Simulation summary

Compound  Space group  Functional  Alloy formation enthalpy from the F4̄3m parent compounds GaSb and AlSb [meV/atom]
AlGaSb2  P-4m2  DFT (LDA)  3.572